Computed values

Within r2SCAN, Th3Mn3Fe8B4 [#191] is found to have an energy of formation of -0.17 eV/atom.

MgNi3Pd4 [#123] was studied in r2SCAN, where its energy of formation equals -0.20 eV/atom.

MgBe3O4 [#121] was studied in HSE06, where its energy of formation equals -2.72 eV/atom.

Within PBEsol, Ti2MnAl5 [#123] is found to have an energy of formation of -0.39 eV/atom.

Bi2NiHfO6 [#14] was studied in r²SCAN+U+rVV10, where its energy of formation equals -2.03 eV/atom.

LaBiZnO4 [#29] was studied in r²SCAN+rVV10, where its energy of formation equals -2.26 eV/atom.

SrMn4Al2Ge4 [#139] was studied in r2SCAN, where its energy of formation equals -0.31 eV/atom.

Within r²SCAN+rVV10, TiSnWO7 [#14] is found to have an energy of formation of -2.51 eV/atom.

Within r2SCAN, ZnGaN2 [Pna21] is found to have an energy of formation of -0.03 eV/atom.

Within r2SCAN, NbO2F [Cc] is found to have an energy of formation of -3.06 eV/atom.

Within r²SCAN+rVV10, NiPtS2 [#12] is found to have an energy of formation of -0.34 eV/atom.

Within r²SCAN+U, Cu3Re2O10 [#166] is found to have an energy of formation of -1.33 eV/atom.

AuTaO4 [#14] was studied in r²SCAN+rVV10, where its energy of formation equals -1.81 eV/atom.

Within r²SCAN+rVV10, V2MoS6 [#194] is found to have an energy of formation of -1.03 eV/atom.

Within r2SCAN, CaTiSe2 [#2] is found to have an energy of formation of -1.71 eV/atom.

Within r²SCAN+rVV10, Hg3O2(TeO3) [#186] is found to have an energy of formation of -0.56 eV/atom.

Within r²SCAN+rVV10, Mg3O2S [#12] is found to have an energy of formation of -2.51 eV/atom.

Ba3VO5 [#140] was studied in r²SCAN+U, where its energy of formation equals -2.94 eV/atom.

Within r²SCAN+rVV10, Ag2GeS3 [Cmc21] (no spin) is found to have an energy of formation of -0.28 eV/atom. When Ag2GeS3 (Cmc21) is measured, the formation enthalpy is -198 kJ/mol (298 K, EMF).

CaLaGaP [#63] was studied in SCAN, where its energy of formation equals -1.13 eV/atom.

CuCo2Se3 [P21/m] was studied in r²SCAN+rVV10, where its energy of formation equals -0.23 eV/atom.

Within vdW-DF-cx, PdS2O7 [P63/m] is found to have an energy of formation of -1.01 eV/atom.

HfSn2O6 [#14] was studied in r²SCAN+rVV10, where its energy of formation equals -2.56 eV/atom.

Within r²SCAN+U, Fe2Ga2VO8 [#12] is found to have an energy of formation of -2.04 eV/atom.

Within r2SCAN, Sc4GeS3 [#139] is found to have an energy of formation of -1.86 eV/atom.

Within r2SCAN, calcium metagermanate wollastonite is found to have an energy of formation of -2.52 eV/atom. When it is measured, the formation enthalpy is -1285.3 kJ/mol (triclinic, 298 K).

Within r2SCAN, Y2Fe2GaGe2Si [#38] is found to have an energy of formation of -0.59 eV/atom.

KLi3Ti2F12 [R-3c] was studied in r2SCAN, where its energy of formation equals -3.49 eV/atom.

Within r²SCAN+rVV10, Ag2CoGe2Te5 [#166] is found to have an energy of formation of 0.00 eV/atom.

Ca2LuY2Co5C5 [P42/mmc] was studied in r2SCAN, where its energy of formation equals -0.19 eV/atom.

Ti3P-type Ta3Si (nonmagnetic calculation) was studied in r²SCAN+rVV10, where its energy of formation equals -0.49 eV/atom. Measurements on Ta3Si (P42/n) find a formation enthalpy of -37 kcal/mol (298 K).

Within r²SCAN+U+rVV10, Co11O9(TeO3)2 [#2] is found to have an energy of formation of -1.16 eV/atom.